First-principles data

When SiH3 overlayer on Mo(321) (1.11 nm² cell) is calculated with r2SCAN+rVV10//rev-vdW-DF2, the adlayer formation energy per adsorbate at 0.9/nm², with gaseous SiH4 and H2 as reference states is -2.74 eV, the adlayer formation energy per adsorbate at 2.7/nm², with gaseous SiH4 and H2 as reference states is -2.78 eV, the adlayer formation energy per adsorbate at 7.2/nm², with gaseous SiH4 and H2 as reference states is -2.18 eV, the adlayer formation energy per adsorbate at 8.1/nm², with gaseous SiH4 and H2 as reference states is -1.97 eV and the adlayer formation energy per adsorbate at 10.8/nm², with gaseous SiH4 and H2 as reference states is -1.29 eV.

When an adlayer of CH3O on Ru(10-11) (0.93 nm² cell) is calculated with r2SCAN+rVV10//rev-vdW-DF2, the mean formation energy per adsorbate at 1.1 per nm², referenced to CH4(g), H2O(g) and H2(g) is 0.04 eV, the mean formation energy per adsorbate at 3.2 per nm², referenced to CH4(g), H2O(g) and H2(g) is 0.25 eV, the mean formation energy per adsorbate at 4.3 per nm², referenced to CH4(g), H2O(g) and H2(g) is 0.31 eV, the mean formation energy per adsorbate at 6.5 per nm², referenced to CH4(g), H2O(g) and H2(g) is 0.33 eV, the mean formation energy per adsorbate at 7.6 per nm², referenced to CH4(g), H2O(g) and H2(g) is 0.41 eV and the mean formation energy per adsorbate at 8.6 per nm², referenced to CH4(g), H2O(g) and H2(g) is 0.46 eV.

We ran RPBE//rev-vdW-DF2 on atomic N adlayer on Al/Ir-terminated IrAl(110) (1.02 nm² cell) (remark: not checked against measurements; the surface itself rearranges; at best metastable in rev-vdW-DF2) and found that its average formation energy per adsorbate at a coverage of 13.7 nm⁻², relative to gas-phase N2 is 1.15 eV.

We ran r2SCAN+rVV10//rev-vdW-DF2 on the (111) face of rhodium bearing a layer of surface-bound Me-amd (1.01 nm² cell, Me-amd: N,N'-dimethylacetamidinate) (remark: not checked against measurements; the surface itself rearranges; at best metastable in rev-vdW-DF2; a forced packing, past saturation; the slab's lower magnetic state isn't used) and found that its mean formation energy per adsorbate at 5.0 per nm², referenced to CH4(g), NH3(g) and H2(g) is 5.28 eV.

We ran RPBE//rev-vdW-DF2 on an adlayer of atomic N on Mo/Si-terminated tetragonal MoSi2(110) (1.25 nm² cell) (remark: not checked against measurements; the surface itself rearranges; lies above a mixture of thinner and denser layers in rev-vdW-DF2; may be far too high, as forms that rebuild the surface were set aside) and found that its average formation energy per adsorbate at a coverage of 12.8 nm⁻², relative to gas-phase N2 is 0.11 eV.

We ran RPBE//rev-vdW-DF2 on CH overlayer on W(110) (1.14 nm² cell) and found that its adlayer formation energy per adsorbate at 0.9/nm², with gaseous CH4 and H2 as reference states is 0.23 eV, its adlayer formation energy per adsorbate at 3.5/nm², with gaseous CH4 and H2 as reference states is 0.16 eV, its adlayer formation energy per adsorbate at 5.3/nm², with gaseous CH4 and H2 as reference states is 0.42 eV, its adlayer formation energy per adsorbate at 7.0/nm², with gaseous CH4 and H2 as reference states is 0.56 eV, its adlayer formation energy per adsorbate at 8.8/nm², with gaseous CH4 and H2 as reference states is 0.71 eV and its adlayer formation energy per adsorbate at 10.5/nm², with gaseous CH4 and H2 as reference states is 0.83 eV.

We ran r2SCAN+rVV10//rev-vdW-DF2 on Si-terminated C54-TiSi2(111) with an adlayer of I atoms (1.36 nm² cell) (remark: not checked against measurements) and found that its average formation energy per adsorbate at a coverage of 0.7 nm⁻², relative to gas-phase I2 is -1.41 eV, its average formation energy per adsorbate at a coverage of 2.2 nm⁻², relative to gas-phase I2 is -1.39 eV, its average formation energy per adsorbate at a coverage of 3.7 nm⁻², relative to gas-phase I2 is -1.43 eV, its average formation energy per adsorbate at a coverage of 4.4 nm⁻², relative to gas-phase I2 is -1.43 eV, its average formation energy per adsorbate at a coverage of 5.1 nm⁻², relative to gas-phase I2 is -1.34 eV and its average formation energy per adsorbate at a coverage of 5.9 nm⁻², relative to gas-phase I2 is -1.30 eV.

We ran rev-vdW-DF2 on an adlayer of atomic O on Si-terminated Mo3Si(110) (1.35 nm² cell) (remark: not checked against measurements; the surface itself rearranges) and found that its average formation energy per adsorbate at a coverage of 11.8 nm⁻², relative to gas-phase O2 is -3.27 eV, its average formation energy per adsorbate at a coverage of 14.8 nm⁻², relative to gas-phase O2 is -3.19 eV, its average formation energy per adsorbate at a coverage of 16.3 nm⁻², relative to gas-phase O2 is -3.12 eV and its average formation energy per adsorbate at a coverage of 20.7 nm⁻², relative to gas-phase O2 is -2.90 eV.

When an adlayer of TaCp on Si-terminated TaSi2(10-12) (2.04 nm² cell) is calculated with optB88-vdW//rev-vdW-DF2 (remark: not checked against measurements), the E_form per adsorbate (mean, 0.5 nm⁻², reference states Ta(s), CH4(g), H2(g)) is 3.64 eV, the E_form per adsorbate (mean, 1.0 nm⁻², reference states Ta(s), CH4(g), H2(g)) is 3.64 eV and the E_form per adsorbate (mean, 1.5 nm⁻², reference states Ta(s), CH4(g), H2(g)) is 3.74 eV.

We ran optB88-vdW//rev-vdW-DF2 on an acac adlayer on Ni/Si-terminated NiSi(111) (1.54 nm² cell, acac: acetylacetonate) (remark: not checked against measurements; a forced packing, past saturation) and found that its mean formation energy per adsorbate at 3.2 per nm², referenced to CH4(g), H2O(g) and H2(g) is 3.61 eV.

We ran RPBE//rev-vdW-DF2 on a CH3C adsorbate layer on the Al-terminated (110) surface of γ-TiAl (1.37 nm² cell) (remark: not checked against measurements; the surface itself rearranges) and found that its adlayer formation energy per adsorbate at 8.8/nm², with gaseous CH4 and H2 as reference states is 2.89 eV and its adlayer formation energy per adsorbate at 9.5/nm², with gaseous CH4 and H2 as reference states is 3.01 eV.

We ran RPBE//rev-vdW-DF2 on a layer of P adatoms on RuSi(110) (CsCl structure, mixed Ru+Si termination) (0.97 nm² cell) (remark: not checked against measurements) and found that its adlayer formation energy per adsorbate at 16.5/nm², with gaseous PH3 and H2 as reference states is 0.01 eV.

We ran optB88-vdW//rev-vdW-DF2 on atomic C adlayer on Si-terminated CoSi2(111) (1.12 nm² cell) (remark: not checked against measurements; the surface itself rearranges) and found that its adlayer formation energy per adsorbate at 0.9/nm², with gaseous CH4 and H2 as reference states is 2.82 eV, its adlayer formation energy per adsorbate at 9.9/nm², with gaseous CH4 and H2 as reference states is 2.40 eV and its adlayer formation energy per adsorbate at 13.5/nm², with gaseous CH4 and H2 as reference states is 2.51 eV.

When Al(CH3) adsorbed on Al-terminated θ-CuAl2(001) (1.46 nm² cell) is calculated with optB88-vdW//rev-vdW-DF2 (remark: not checked against measurements; the surface itself rearranges), the E_form per adsorbate (mean, 5.5 nm⁻², reference states Al(s), CH4(g), H2(g)) is -0.16 eV, the E_form per adsorbate (mean, 6.8 nm⁻², reference states Al(s), CH4(g), H2(g)) is -0.04 eV, the E_form per adsorbate (mean, 8.2 nm⁻², reference states Al(s), CH4(g), H2(g)) is 0.10 eV and the E_form per adsorbate (mean, 8.9 nm⁻², reference states Al(s), CH4(g), H2(g)) is 0.21 eV.

When atomic C adlayer on Al/Ni-terminated NiAl(110) (0.94 nm² cell) is calculated with optB88-vdW//rev-vdW-DF2 (remark: not checked against measurements), the adlayer formation energy per adsorbate at 1.1/nm², with gaseous CH4 and H2 as reference states is 2.00 eV and the adlayer formation energy per adsorbate at 4.3/nm², with gaseous CH4 and H2 as reference states is 2.47 eV.

When an adlayer of CN on silicon-terminated RhSi (011) of MnP prototype (lattice constants b < a < c) (1.58 nm² cell) is calculated with r2SCAN+rVV10//rev-vdW-DF2 (remark: not checked against measurements; the surface itself rearranges; at best metastable in rev-vdW-DF2), the mean formation energy per adsorbate at 11.4 per nm², referenced to CH4(g), NH3(g) and H2(g) is 3.42 eV.

When an adlayer of acac on Al/Co-terminated CoAl(110) (1.6 nm² cell, acac: acetylacetonate) is calculated with RPBE//rev-vdW-DF2 (remark: not checked against measurements), the mean formation energy per adsorbate at 1.3 per nm², referenced to CH4(g), H2O(g) and H2(g) is 6.11 eV and the mean formation energy per adsorbate at 4.4 per nm², referenced to CH4(g), H2O(g) and H2(g) is 7.43 eV.

We ran RPBE//rev-vdW-DF2 on CH3O adlayer on Al-terminated RuAl(100) (1.07 nm² cell) (remark: not checked against measurements; the surface itself rearranges; at best metastable in rev-vdW-DF2; a forced packing, past saturation) and found that its mean formation energy per adsorbate at 13.0 per nm², referenced to CH4(g), H2O(g) and H2(g) is 1.69 eV.

When an adlayer of IrCp on Ir(111) (1.61 nm² cell) is calculated with r2SCAN+rVV10//rev-vdW-DF2 (remark: not checked against measurements; a forced packing, past saturation), the E_form per adsorbate (mean, 5.6 nm⁻², reference states Ir(s), CH4(g), H2(g)) is 6.78 eV.

When OH adlayer on Si-terminated NbSi2(10-12) (1.53 nm² cell) is calculated with rev-vdW-DF2 (remark: not checked against measurements), the adlayer formation energy per adsorbate at 0.7/nm², with gaseous H2O and H2 as reference states is -1.25 eV, the adlayer formation energy per adsorbate at 2.0/nm², with gaseous H2O and H2 as reference states is -1.25 eV and the adlayer formation energy per adsorbate at 3.9/nm², with gaseous H2O and H2 as reference states is -1.16 eV.

When an adlayer of Cp on Sc/Si-terminated ScSi(010) (axes c < a < b) (1.6 nm² cell) is calculated with rev-vdW-DF2 (remark: not checked against measurements; at best metastable in rev-vdW-DF2; a forced packing, past saturation), the adlayer formation energy per adsorbate at 6.9/nm², with gaseous CH4 and H2 as reference states is 6.18 eV.